compound; symmetry; method; result
Hf-Co-Cu-Sn compound Hf2CoCuSn2; P3m1; DFT-r2SCAN; "minimum Co–Sn interatomic distance 2.59 Å; minimum Cu–Sn interatomic distance 2.60 Å; minimum Hf–Co interatomic distance 2.66 Å; minimum Hf–Cu interatomic distance 2.72 Å"
barium strontium vanadium fluoride BaSr2VF8; P2/m; r²SCAN+U; "minimum V–F interatomic distance 2.11 Å; minimum Sr–F interatomic distance 2.41 Å; minimum Ba–F interatomic distance 2.57 Å"
BaSrNi4V4O16; I-4c2; r²SCAN+U; "minimum V–O interatomic distance 1.70 Å; minimum Ni–O interatomic distance 2.01 Å; minimum Sr–O interatomic distance 2.68 Å; minimum Ba–O interatomic distance 2.76 Å"
Mg-Pd-Cu compound Mg2Pd3Cu2; C2/m; DFT-r2SCAN; "nearest-neighbour Cu–Cu distance 2.44 Å; minimum Pd–Cu interatomic distance 2.60 Å; minimum Mg–Cu interatomic distance 2.68 Å"